Simulation summary

According to r²SCAN+rVV10, monoclinic Na3PuHf2Te6 [C2/m, #12] has an enthalpy of formation of -1.11 eV per atom.